Computed values

Formula  Space group  Theory  Calculated band gap Eg [eV]
Li3BaSr2BiSb2  Amm2  r2SCAN+rVV10  1.17
KTi4Cl11  P1  hybrid DFT (HSE06)  0.90
CuMn3Cl8  C2/m  hybrid DFT (HSE06)  1.70
ordered Sr0.5Ca0.5Te  No. 123  hybrid DFT (HSE06)  2.37
C12H9NO3S2  P-1  hybrid DFT (HSE06)  2.77
InCd2Ca  No. 63  DFT (r2SCAN)  0.00
EuCaSb  No. 139  r2SCAN+rVV10  0.00
UO2(H2AsO4)2·H2O  No. 15  r2SCAN+rVV10  2.87